Computed values

With r²SCAN+rVV10 with HSE06 band edges, we obtain for O on S's site in Ge4SeS3 [P-1] (an ordered alloy, on the 2i site with 3 Ge neighbours at a mean 2.43 Å) (remark: unreliable, as a larger cell changes the relaxation energy greatly) a structural relaxation energy after a defect of charge -2 captures a hole of 0.41 eV and an average vibrational quantum for hole capture by a center of charge -2 of 18 meV. Calculations on a pair made of Te at a substitutional site and Sb at a substitutional site (Te_Si–Sb_Si) in diamond cubic Si (N↑ − N↓ equivalent to 1 μB at q = +2 and 0 μB at q = +1) with DD-r²SCAN (remark: it has rearranged away from the named sites; the pair isn't bound at some charges; such values missed their lab check) yield a ΔE_rel at q = +2, initial geometry q = +1 of 0.53 eV and a ΔE_rel at q = +1, initial geometry q = +2 of 0.26 eV. Calculations on Hf on Si's site next to interstitial O in beta-Si3N4 [P63/m] (net spin 0 μB at charge 0 and 1 μB at charge -1) with HISS (remark: a lower electronic state was found; one charge is never the lowest (negative U); such values missed their lab check) yield a ΔE_rel at q = 0, initial geometry q = -1 of 3.17 eV and a ΔE_rel at q = -1, initial geometry q = 0 of 2.96 eV. With HISS, we obtain for a pair made of H at an interstitial site and Si at a substitutional site (H_i–Si_C) in cubic C [Fd-3m] (total spin moment of 1 μB in the 0 charge state and 0 μB in the -1 charge state, with a metastable structure in the -1 charge state) (remark: the pair isn't bound at some charges; such values missed their lab check) a ΔE_rel at q = 0, initial geometry q = -1 of 0.18 eV, a Huang–Rhys factor S for relaxation in charge state 0 from the geometry of charge state -1 of 1.7, a 1D effective phonon energy ħΩ, charge 0, 0/-1 CCD of 105 meV, a ΔE_rel at q = -1, initial geometry q = 0 of 0.18 eV, a Huang–Rhys factor S for relaxation in charge state -1 from the geometry of charge state 0 of 1.8 and a 1D effective phonon energy ħΩ, charge -1, 0/-1 CCD of 103 meV. With HISS, we obtain for a pair made of a Zn atom occupying a Ga lattice site and an Al atom occupying a Ga lattice site (Zn_Ga–Al_Ga) in wurtzite GaN [P63mc] (N↑ − N↓ equivalent to 1 μB at q = 0 and 0 μB at q = -1) (remark: from an extrapolated curve; such values missed their lab check) a ΔE_rel at q = 0, initial geometry q = -1 of 0.67 eV and a Huang–Rhys factor S for relaxation in charge state 0 from the geometry of charge state -1 of 22. With DD-r²SCAN, we obtain for a Fe atom occupying a Ti lattice site (Fe_Ti) in rutile TiO2 (N↑ − N↓ equivalent to 5 μB at q = -1 and 4 μB at q = -2) (remark: depends on the cell's size; from an extrapolated curve; such values missed their lab check) a ΔE_rel at q = -2, initial geometry q = -1 of 0.76 eV and a Huang–Rhys factor S for relaxation in charge state -2 from the geometry of charge state -1 of 19. Calculations on Os on Al's site in wurtzite AlN [P63mc] (net spin 1 μB at charge +2 and 0 μB at charge +1) with r2SCAN meta-GGA (remark: such values missed their lab check) yield a ΔE_rel at q = +2, initial geometry q = +1 of 0.61 eV, a Huang–Rhys factor S for relaxation in charge state +2 from the geometry of charge state +1 of 12, a 1D effective phonon energy ħΩ, charge +2, +2/+1 CCD of 40 meV, a ΔE_rel at q = +1, initial geometry q = +2 of 0.64 eV, a Huang–Rhys factor S for relaxation in charge state +1 from the geometry of charge state +2 of 12 and a 1D effective phonon energy ħΩ, charge +1, +2/+1 CCD of 41 meV. With HISS, we obtain for Cu on B's site in cubic BAs [F-43m] (net spin 2 μB at charge 0 and 1 μB at charge -1) (remark: the spin is unsure; such values missed their lab check) a ΔE_rel at q = 0, initial geometry q = -1 of 0.13 eV, a Huang–Rhys factor S for relaxation in charge state 0 from the geometry of charge state -1 of 6.1, a 1D effective phonon energy ħΩ, charge 0, 0/-1 CCD of 21 meV, a ΔE_rel at q = -1, initial geometry q = 0 of 0.13 eV, a Huang–Rhys factor S for relaxation in charge state -1 from the geometry of charge state 0 of 6.2 and a 1D effective phonon energy ħΩ, charge -1, 0/-1 CCD of 21 meV.